r²SCAN+rVV10 predicts that the reaction Ru(CO)3(dmbd·H)* + H2 → RuH(CO)3(dmbd·H)* + H* (with that H on an atom that held the fragment) on amorphous Ta2O5 with 4.7 OH per nm², carrying the product of O-H* + Ru(dmbd)(CO)3 → O-Ru(CO)3(dmbd·H)* (1.27 nm² supercell) (remark: not checked against measurements; one patch of a glass that a learned potential made; the precursor's own reaction is doubtful; the saddle may be that of another motion; the slab has a lower form) has a reaction barrier from the adsorbed state of 1.00 eV and a transition-state level, with the zero of energy at the separated reactants of 0.89 eV.

scalar-relativistic CCSD(T) gives an isolated pair of neutral Sc and Kr atoms (lowest electronic state found, relative to the separate atoms) (remark: not checked against measurements) a pair potential V(r) at r = 2.6 Å of 0.621 eV, a pair potential V(r) at r = 2.8 Å of 0.390 eV, a pair potential V(r) at r = 3 Å of 0.256 eV, a pair potential V(r) at r = 3.25 Å of 0.150 eV and a pair potential V(r) at r = 3.5 Å of 0.082 eV.

r²SCAN+rVV10//rev-vdW-DF2 predicts that Zn(N(CH3)2)(C2H5) adsorbed on Mo(110) (remark: the same calculation in rev-vdW-DF2 missed its lab check on binding energies) has an adsorption Gibbs free energy ΔG$_{ads}$(T, p) at T = 200 °C and p = 10 Pa, harmonic approximation of -1.65 eV, an adsorption Gibbs free energy ΔG$_{ads}$(T, p) at T = 300 °C and p = 10 Pa, harmonic approximation of -1.38 eV and an adsorption Gibbs free energy ΔG$_{ads}$(T, p) at T = 400 °C and p = 10 Pa, harmonic approximation of -1.11 eV.

HSE06 on r²SCAN geometries gives an O atom (bonded to 3 Ga; 2.61 Å from the defect) at an O vacancy holding one H (charge -1; as H on metal; the missing O was bonded to 3 Ga; nearest metals Ga at 1.5 Å, Ga at 1.7 Å, Ga at 2.2 Å, Ga at 2.9 Å and Ga at 3.4 Å) in non-crystalline Ga$_2$O$_3$ (remark: such values missed their lab check; a learned potential made the glass; metals trap two of the electrons, and in HSE06 such forms are almost never as stable as charge +1; includes a lasting rearrangement of the glass) a ¹⁷O quadrupole coupling constant (C_Q) of 5.57 MHz.

scalar-relativistic r²SCAN gives an isolated neutral Zr–Bi atom pair (lowest potential curve found, separated-atom asymptote set to zero) (remark: not checked against measurements) a pair potential V(r) at r = 0.8 Å of 757.3 eV, a pair potential V(r) at r = 0.9 Å of 468.5 eV and a pair potential V(r) at r = 1 Å of 300.1 eV.

r²SCAN ΔSCF predicts that an O atom (neighbours Ga at 1.86 Å (which has 4 O), In at 2.16 Å (5 O), Zn at 2.18 Å (4 O), In at 2.18 Å (4 O); 2.62 Å from the defect) at an O vacancy holding one H (charge +1; as H on metal; the missing O was bonded to 2 In and 1 Zn; nearest metals Zn at 1.9 Å, In at 2.1 Å, In at 2.3 Å, Ga at 3.2 Å and Ga at 3.3 Å) in InGaZnO$_4$ quenched into the amorphous state at 270 K ps⁻¹ (remark: not checked against measurements; a learned potential made the glass; without the cell's charged background, about 0.2 eV higher per unit of positive charge) has a core-electron binding energy shift ΔCEBE of O 1s from the O mean in the defect-free film of 0.36 eV.

r²SCAN with HSE06 band edges gives a Zr-on-La substitution ($\mathrm{Zr_{La}}$) in A-type La$_2$O$_3$ (atoms exchanged with reservoirs of the pure elements) (remark: a lower state may be missing; not checked against measurements) a defect formation energy E^f for a mid-gap Fermi level of -0.19 eV and a most stable charge state with the Fermi level at midgap of 1 e.

HSE06-D3(BJ)//r²SCAN+rVV10 with a ωB97M-V cluster correction gives the etch step (*O)3Si(OH) + H2O(g) + NH3(g) → (*O)2Si(OH)2 + *OH + NH3(g) (H2O breaking the Si-O back bond, with NH3 as the proton's relay) on amorphous SiO$_2$ slab terminated with OH at an areal density of 4.1 nm⁻² (Si center with Si-O distances of 1.59, 1.62, 1.64 and 1.65 Å before reaction, 1.62 Å bond cleaved, 1.45 nm² simulation cell) (remark: r2SCAN+rVV10 missed its lab check on barriers; a better way to the gas may need less; one patch of a glass that a learned potential made; one site of one small amorphous model; the saddle covers only part of the step; the surface is metastable, as it has a lower form) a maximum energy increase from any state to any later state along the reaction path, counting desorption of 1.72 eV.

r²SCAN+rVV10 predicts that the reaction O-H* + HfCl4 → O-HfCl3* + HCl (first ligand exchange) on hydroxylated m-ZrO$_2$(001) with 7.5 bridging OH groups per nm² (1.07 nm² surface cell) (remark: this method missed its lab check on barriers; a higher saddle may lie on the way; a lower path may exist; the saddle covers only a later part of the step) has an energy barrier measured from the adsorbed state of 1.21 eV, a ΔE‡ measured from the infinitely separated reactants of -1.54 eV and a reverse reaction barrier relative to the adsorbed product state of 0.60 eV.

RPBE on rescaled r²SCAN geometries predicts that the O interstitial ($\mathrm{O_{i}}$) in Hf in P6$_3$/mmc (P_O$_2$ = 1 bar, solid solution only, compounds not considered) (remark: the same calculation in r2SCAN missed its lab check on heats of solution; beyond the dilute limit, so only a formal value) has a log₁₀ solubility of O (O/host atomic ratio) at 100 °C of 62.5, a log₁₀ solubility of O (O/host atomic ratio) at 400 °C of 32.6 and a log₁₀ solubility of O (O/host atomic ratio) at 800 °C of 18.8.

detailed balance with unit sticking on optB88-vdW//rev-vdW-DF2 predicts that the HCl adsorbate on (021)-oriented C49 TiSi$_2$ terminated by its Si plane (lattice constants a < c < b) (remark: the same calculation in rev-vdW-DF2 missed its lab check on binding energies) has a log₁₀ of the desorption rate coefficient in s⁻¹ at 200 °C of 11.5, a log₁₀ of the desorption rate coefficient in s⁻¹ at 300 °C of 11.9 and a log₁₀ of the desorption rate coefficient in s⁻¹ at 400 °C of 12.2.

RPBE//r²SCAN+rVV10 predicts that the reaction 1/2 H2(g) → H(surface) on H-covered TiN(100) at a coverage of 1.4 H atoms/nm², starting from the clean surface (0.71 nm² surface cell) (remark: not checked against measurements) has an average ΔE of reaction over the coverage range from zero to the present coverage of 0.33 eV.

PBEsol on r²SCAN+rVV10 geometries predicts that anatase TiO$_2$:Er (2 Er replacing Ti, 1 O vacancy, 8-formula-unit cell) (lowest-energy configuration found, zero stress, space group P1, axes of the ideal anatase cell with a ≤ b) (remark: not checked against measurements; the anatase cell is probably only metastable; the anatase cell is partly reconstructed) has a mean Z*$_{aa}$(Ti) of 5.08 e, an average Born effective charge of Ti along the b axis of 4.90 e, a mean Z*$_{cc}$(Ti) of 5.08 e, a mean Z*$_{aa}$(Er) of 4.26 e, an average Born effective charge of Er along the b axis of 3.83 e and a mean Z*$_{cc}$(Er) of 4.35 e.

harmonic transition-state theory on RPBE//rev-vdW-DF2 gives MoO(NH)* dissociation to Mo(NH)* and O* on the Mo/N termination of β-Mo$_2$N(001) (remark: the saddle has no imaginary mode on a rigid slab) a log₁₀ of the forward rate constant k$_f$ (s⁻¹) at 200 °C of -11.5, a log₁₀ of the forward rate constant k$_f$ (s⁻¹) at 300 °C of -7.2 and a log₁₀ of the forward rate constant k$_f$ (s⁻¹) at 400 °C of -4.1.

scalar-relativistic CCSD(T) gives an isolated neutral Ca–Ag atom pair (lowest potential curve found, separated-atom asymptote set to zero) (remark: not checked against measurements) a pair potential V(r) at r = 1.3 Å of 36.59 eV, a pair potential V(r) at r = 1.4 Å of 24.44 eV, a pair potential V(r) at r = 1.5 Å of 16.28 eV, a pair potential V(r) at r = 1.6 Å of 10.82 eV, a pair potential V(r) at r = 1.8 Å of 4.660 eV and a pair potential V(r) at r = 2 Å of 1.677 eV.

ωB97M-V//ωB97X-D3(BJ) gives the gas-phase dissociation Ta(NtBu)F2 → Ta(NtBu)F + F (remark: not checked against measurements; spin-contaminated) a dissociation energy at 0 K of 6.57 eV.

r²SCAN with semicore states gives an In atom (bonded to 5 O at 2.03 to 2.27 Å) in non-crystalline In–Ga–Zn oxide with [In]:[Ga]:[Zn] = 1:1:2 (defect-free quenched configuration #2) (remark: such values missed their lab check, which had only other elements; a learned potential made the glass) a QCC C_Q for In-115 of 342 MHz.

ωB97M-V//ωB97X-D3(BJ) predicts that gaseous PtHMe3 (name: hydridotrimethylplatinum) has a Pt(5d) character of the attached electron's orbital at the anion's equilibrium geometry of 41 %, a C(2p) character of the attached electron's orbital at the anion's equilibrium geometry of 26 %, a H(1s) character of the attached electron's orbital at the anion's equilibrium geometry of 24 %, a proportion of the added electron's orbital lying outside the occupied shells of the free atoms at the optimized anion geometry of 5 % and an RMS radius of the excess-electron orbital in the relaxed anion of 1.8 Å.

rev-vdW-DF2 gives (CH$_3$)$_3$CNH$_2$/W(110) a shortest N-W distance (adsorbate N, surface W) of 2.32 Å, a longest C-C bond length in the adsorbate of 1.53 Å and an adsorbate C–N bond length of 1.51 Å.

DD-r²SCAN gives Mo on Ga's site in wurtzite GaN in P63mc (net spin 1 μB at charge +2 and 2 μB at charge +1) a charge-state transition level (+2/+1) referenced to the VBM of 1.37 eV and a charge-state transition level (+2/+1) under the CBM of 2.32 eV.

transition-state theory on rev-vdW-DF2//r²SCAN+rVV10 gives tricarbonyl(trimethylenemethane)ruthenium adsorbed on amorphous Si$_3$N$_4$ surface with 4.3 NH$_2$ nm⁻² and 4.3 NH nm⁻² (surface cell area 1.16 nm², p = 10 Pa) (remark: not checked against measurements; one patch of a glass that a learned potential made; the slab has a lower form) a log10(equilibrium coverage) of the molecularly adsorbed species at 250 °C, as a fraction of sites and with reactions neglected of -8.4.

HSE06-D3(BJ)//r²SCAN+rVV10 predicts that the etch step (*C)3Si(OH) + H2O(g) + H2O(g) → (*C)2Si(OH)2 + *CH + H2O(g) (H2O breaking the Si-C back bond, with a second H2O as the proton's relay) on (0001)-oriented 4H-SiC whose topmost Si atoms each carry one OH (0.98 nm² surface cell) (remark: not checked against measurements; a better way to the gas may need less; on the hexagonally stacked one of this polytype's two terraces) has a desorption energy of the gas-phase product of 0.49 eV.

ωB97X-D3(BJ) gives gaseous PbH4⁺ (doublet, in loosely held pieces, cation of: lead tetrahydride) a minimum interatomic separation between Pb and H of 1.779 Å.

r²SCAN predicts that an In atom (neighbours O at 2.09, 2.17, 2.18, 2.19, 2.23 and 2.25 Å; nearest metal Zn at 3.02 Å; 5.12 Å from the defect) at an O vacancy (charge +1; the missing O was bonded to 2 Ga and 1 Zn; nearest metals Ga at 1.6 Å, Zn at 2.2 Å, Ga at 2.7 Å, Zn at 2.9 Å and Ga at 3.4 Å) in non-crystalline In–Ga–Zn oxide with [In]:[Ga]:[Zn] = 2:1:2 (remark: a learned potential made the glass; this form is never the stable one in HSE06) has a spin-up minus spin-down s-electron count in the atomic PAW sphere of 0.001 electrons, an on-site p spin magnetisation within the PAW radius of 0.001 electrons and a local d spin magnetization in the PAW sphere of 0.000 electrons.